{"formula": "Pca2_1 HfO2 (111) slab in vacuum (8 cation layers)", "case": "polar c axis, bare surfaces", "xc": "r2SCAN+rVV10", "remark": "not checked against measurements", "effective coordination number (ECN) in cation layer 1, counting from the positively polarised face": 5.6, "effective coordination number (ECN) in cation layer 2, counting from the positively polarised face": 6.7, "effective coordination number (ECN) in cation layer 3, counting from the positively polarised face": 6.6, "effective coordination number (ECN) in cation layer 4, counting from the positively polarised face": 6.6, "effective coordination number (ECN) in cation layer 5, counting from the positively polarised face": 6.6, "effective coordination number (ECN) in cation layer 6, counting from the positively polarised face": 6.6}
{"formula": "a free-standing (111) film of 5 cation layers cut from polar orthorhombic (Pca21) ZrO2", "case": "polar axis c, with 4 HF taken up on each face per 46 Å² cell", "xc": "r2SCAN+rVV10", "remark": "not checked against measurements", "effective coordination number (ECN) in cation layer 1, counting from the positively polarised face": 6.5, "effective coordination number (ECN) in cation layer 2, counting from the positively polarised face": 6.6, "effective coordination number (ECN) in cation layer 3, counting from the positively polarised face": 6.6, "effective coordination number (ECN) in cation layer 4, counting from the positively polarised face": 6.5, "effective coordination number (ECN) in cation layer 5, counting from the positively polarised face": 6.5}